crystal  symmetry  case  functional  surface energy [J/m2]
Ca<sub>2</sub>AgZn<sub>3</sub>  Cm, no. 8  (11-2) surface  r2SCAN+rVV10  0.99
Ti<sub>2</sub>BN  Cmcm, no. 63  (010) surface  r2SCAN  2.01